Formula & System & Functional & Remark & Result \\
\hline
Si(111) with one H bonded to every outermost Si atom & etch step (*Si)GeI3 + HCl(g) → *SiH + GeI3Cl(g) (HCl breaking the last Ge-Si back bond), 1.15 nm² cell & r2SCAN+rVV10 & this method missed its lab check on barriers; a lower path may exist & activation energy from the adsorbed state 2.45 eV; transition-state energy relative to the separated reactants 2.21 eV; reverse reaction barrier with the products still adsorbed 2.38 eV; overall energy barrier, desorption included (largest energy rise from any state to any later state) 2.45 eV \\
Ru(0001), with a quarter layer of O in hcp hollows (2×2) & reaction RuCp2 → Ru(C5H5)* + C5H5* (RuCp2 = bis(cyclopentadienyl)ruthenium), 1.01 nm² cell & RPBE//r2SCAN+rVV10 & r2SCAN+rVV10 missed its lab check on barriers; the saddle covers only part of the step & activation barrier from the adsorbed state 1.77 eV; transition-state energy relative to the separated reactants 2.20 eV \\
OH-terminated SiO2(101) (α-cristobalite, single silanols, 4.9 OH nm⁻²) & etch step (*O)3SiCl + HF(g) → (*O)2SiClF + *OH (HF breaking the Si-O back bond), 1.63 nm² cell & HSE06-D3(BJ)//r2SCAN+rVV10 & r2SCAN+rVV10 missed its lab check on barriers & activation energy from the adsorbed state 1.65 eV; transition-state energy relative to the separated reactants 1.05 eV; Ea,rev 0.37 eV \\
stepped Si(001)-(2×1) (rebonded SB steps, otherwise clean) & reaction Br* + H* → HBr(g) (recombinative desorption) at two neighbouring rebonded atoms at a step's foot (Ge-Br and Ge-H), 4.73 nm² cell & RPBE//r2SCAN+rVV10 & r2SCAN+rVV10 missed its lab check on barriers; a structure isn't fully relaxed; no saddle was found; the steps were kept buckled, though a level form with spins is lower in some methods & activation energy Ea 1.63 eV \\
OH-terminated amorphous HfO2 (6.7 OH nm⁻²) & reaction PH2(tBu) → C4H10P* + H* (by P-H scission, with the H going to the surface's O; PH2(tBu) = (tert-butyl)phosphine), 1.19 nm² cell & HSE06-D3(BJ)//r2SCAN+rVV10 & r2SCAN+rVV10 missed its lab check on barriers; one patch of a glass that a learned potential made; other bonds change too & activation barrier from the adsorbed state 1.09 eV; transition-state energy relative to the separated reactants -0.13 eV \\
otherwise H-terminated GaN(0001) & reaction GaCl(g) + NH2* → NH(GaHCl)* (insertion in a surface bond) at a surface Ga atom, H on three top atoms in four, a neighbouring Ga bears H, 1.05 nm² cell & rev-vdW-DF2//r2SCAN+rVV10 & not checked against measurements; the surface rearranged as it relaxed & activation energy from the adsorbed state 2.87 eV; transition-state energy relative to the separated reactants 1.19 eV; Ea,rev 1.64 eV \\
bare Mo(110) & reaction MoO2Cl2 → MoO2Cl2* (between the inhibitors) at a full inhibitor layer of ethanol (bound by EtOH → C2H5O* + ½ H2; 5.9 per nm²), 1.54 nm² cell & r2SCAN+rVV10 & not checked against measurements; the adsorbed precursor is ionized, so this holds only at about one per cell; the inhibitors move aside, over an unknown barrier; the top may be a constrained point on the way into the layer & activation barrier from the adsorbed state 0.30 eV \\
amorphous-phase Hf2Si2O5N2 & reaction Si-N + H2O → Si-OH + H-N of one molecule with one Si-N bond, at the bond with the lowest transition state found & r2SCAN on r2SCAN+rVV10 geometries & barely checked against measurements; a learned potential made the glass; probably about 0.2 eV too low, to judge by coupled cluster on molecules; the search is unsure in glasses with a metal & ΔE‡ relative to the molecule's lowest minimum beside the bond 0.17 eV \\
bare Cu(111) & etch step HBr(g) → Br (on 3 Cu) + H (on 3 Cu) (HBr breaking its H-Br bond), 0.88 nm² cell & rev-vdW-DF2//r2SCAN+rVV10 & not checked against measurements; the saddle covers only part of the step & ΔE‡ from an intermediate 0.13 eV; transition-state energy relative to the separated reactants -1.42 eV; reverse reaction barrier 0.13 eV; max_(i<j) (Ej − Ei) along the reaction path 0.13 eV \\
otherwise H-passivated 4H-SiC(0001) surface with bilayer-high steps & reaction SiHCl(g) → SiHCl* (addition to dangling bonds; the Si atom bridges the two sites) at two neighbouring atoms of a step's edge (bare C and bare C), 2.62 nm² cell & r2SCAN+rVV10 & this method missed its lab check on barriers; a spin crossing wasn't calculated & activation energy from the adsorbed state 0.07 eV; transition-state energy relative to the separated reactants -3.25 eV; Ea,rev 0.27 eV \\
amorphous Si3N4 with 4.3 NH2 and 4.3 NH per nm² & etch step (*N)3SiF + H2O(g) → (*N)2SiF(OH) + *NH (H2O breaking the Si-N back bond), at the Si that starts bonded to F at 1.61, N at 1.74, N at 1.74 and N at 1.75 Å, whose 1.74 Å bond breaks, 1.16 nm² cell & r2SCAN+rVV10 & this method missed its lab check on barriers; a lower path may exist; its edge-sharing tetrahedra may be unusually reactive; one patch of a glass that a learned potential made; one site of one small amorphous model; the surface is metastable, as it has a lower form & activation energy from the adsorbed state 2.13 eV; transition-state energy relative to the separated reactants 1.51 eV; Ea,rev 2.29 eV \\
otherwise H-passivated Si(001)-2×1 surface & reaction SiHCl3(g) → SiHCl2* + Cl* (dissociative adsorption; SiHCl2 goes to the As atom and Cl to the Si atom) at the two atoms of one dimer (bare Si and bare As), 2.36 nm² cell & rev-vdW-DF2//r2SCAN+rVV10 & r2SCAN+rVV10 missed its lab check on barriers & activation energy from the adsorbed state 0.87 eV; transition-state energy relative to the separated reactants 0.53 eV; Ea,rev 0.93 eV; ΔE‡_overall, largest rise from any state to a subsequent one 0.87 eV \\
OH-terminated amorphous Al2O3 (7.2 OH nm⁻²) & reaction O-H* + Si3H8 → O-SiH(SiH3)2* + H2, 1.11 nm² cell & r2SCAN+rVV10 & this method missed its lab check on barriers; a higher saddle may lie on the way; includes a surface proton's move; one patch of a glass that a learned potential made; other bonds change too; the slab has a lower form & activation barrier from the adsorbed state 0.94 eV \\
α-AlF3(01-12) at its fivefold site & ligand transfer F* + AlCl(CH3)2 → CH3* + AlFCl(CH3), which hands CH3 to a top Al atom (originally bonded to 5 F), 1.92 nm² cell & RPBE//r2SCAN+rVV10 & r2SCAN+rVV10 missed its lab check on barriers; a higher saddle may lie on the way; the saddle may be that of another motion & activation energy from the adsorbed state 1.10 eV; transition-state energy relative to the separated reactants 0.11 eV; reverse reaction barrier with the products still adsorbed 0.36 eV; overall energy barrier, desorption included (largest energy rise from any state to any later state) 1.93 eV \\
bare TiN(100) & reaction [C5H7O2]* + Zr(NMe2)4 → NMe2* + [C5H7O2]Zr(NMe2)3* (Zr(NMe2)4 = tetrakis(dimethylamido)zirconium) at a full inhibitor layer of acetylacetone (enol) (bound by Hacac → C5H7O2* + ½ H2; 3.4 per nm²), 1.78 nm² cell & r2SCAN+rVV10 & not checked against measurements; from a constrained structure, not a true saddle; its electronic state is in doubt & activation barrier from the adsorbed state 3.88 eV \\
AlN(10-10), with one NH2 on each top Al and one H on each top N & reaction N-AlEt2* + NH3 + NH3 → N-AlEt(NH2)* + C2H6 + NH3 (co-reactant's ligand exchange; following N-H* + AlEt3 → N-AlEt2* + C2H6; the grafted Al is bonded to one N and one NH2 of the surface), 0.93 nm² cell & rev-vdW-DF2//r2SCAN+rVV10 & r2SCAN+rVV10 missed its lab check on barriers; a higher saddle may lie on the way; a lower path may exist & activation energy from the adsorbed state 1.69 eV; transition-state energy relative to the separated reactants 0.90 eV; reverse activation barrier measured from the adsorbed final state 2.37 eV \\
Pt(111) + 8.4 O nm⁻² (terrace) & etch step *PtO + *O → PtO2(g) (the Pt is an adatom, and takes O from the terrace), 1.07 nm² cell & r2SCAN+rVV10 & not checked against measurements; the saddle may be that of another motion & energy barrier 0.51 eV; reverse reaction barrier with the products still adsorbed 1.48 eV; overall energy barrier, desorption included (largest energy rise from any state to any later state) 1.99 eV \\
otherwise clean Si0.25Ge0.75(001)-2×1 & reaction Cl* + H* → HCl(g) (recombinative desorption) at neighbouring atoms of two dimers in one row (Si-Cl and Si-H), 2.51 nm² cell & RPBE//r2SCAN+rVV10 & r2SCAN+rVV10 missed its lab check on barriers; one random arrangement of the alloy; the saddle may be that of another motion & activation energy Ea 2.13 eV; reverse activation barrier measured from the adsorbed final state 0.02 eV; overall activation energy, largest rise from any state to a later one, with desorption included 2.13 eV \\
W(110), with half a layer of O in threefold hollows (2×1) & etch step *W + *OH + HF(g) → *W-F + H2O(g) (HF turning OH into H2O; once the site has reacted with 1 HF), 1.13 nm² cell & RPBE//r2SCAN+rVV10 & not checked against measurements & activation energy from the adsorbed state 0.52 eV; transition-state energy relative to the separated reactants 0.26 eV; reverse reaction barrier with the products still adsorbed 0.45 eV \\